Calculations on orthorhombic Ba2CdSb2 (Cmc2_1, orthorhombic) with SevenNet-0 (machine-learned potential) yield a formation energy from the elements of -0.91 eV per atom.
Calculations on rhombohedral GaAl2B2P5 (R3m, rhombohedral) with PBEsol yield an effective mass of electrons of 0.40 m_0.